At the r²SCAN+rVV10 level, Ta on Bi's site in rhombohedral Bi2Se3 (R-3m) shows a distance from the Ta atom to its nearest neighbour, Se (charge +2) of 2.54 Å and a displacement of the Ta atom from the lattice site (charge +2) of 0.12 Å.